Calculated properties

Adsorbed atomic N on the (110) surface of NiAl [Pm-3m] (unreconstructed, with the step along [1-11], on the vicinal (5 4 -1) surface with terraces 10.5 Å wide, one N per 9.9 Å of step, with N at the step, bonded to 1 Al of the step's edge, 1 Al of the terrace, 1 Ni of the step's foot and 1 Al of the step's foot) was studied in r²SCAN+rVV10 on rescaled PBEsol geometries (remark: not checked against measurements), where its E − E(most stable terrace site) equals -0.21 eV. Within detailed balance with unit sticking on optB88-vdW//rev-vdW-DF2, Al(Me-amd)(CH₃)₂/Ru(10-15) (Me-amd: N,N'-dimethylacetamidinate) (remark: the same calculation in rev-vdW-DF2 missed its lab check on binding energies; some starts fell apart, so it may be short-lived) is found to have a log10 of the thermal desorption rate constant k_des in s⁻¹ at 400 °C of -0.8. Within RPBE//r²SCAN+rVV10, the reaction Br(g) → Br(surface) on initially bare Si(111), with adatoms and rest atoms (2×2), after adsorbing 15.6 Br per nm² (1.53 nm² cell) (remark: r2SCAN+rVV10 missed its lab check on metals; a rebuilt layer, which a real surface needn't reach) is found to have an average reaction energy from zero to this coverage of -2.20 eV. Within PBEsol ΔSCF on HSE06 geometries, a Si atom (bonded to 3 Si at 2.41 to 2.52 Å; 1.8 Å from the defect's centre; 8.4 Å into the Si from the interface) at a Si vacancy (charge -1; spin moment 1 μB; 7.6 Å into the Si from the interface) in a stack of SiO₂ on Si(001) with in-plane εxx = εyy = +1.5% (tensile) (remark: atoms' shifts narrowly missed their lab check; one small model of the interface; the mean of any spin-split line; the frozen core made Si's shifts 12% too large in test molecules) is found to have a Si 2p binding energy shift with respect to the average in the interior of defect-free silicon of 0.07 eV.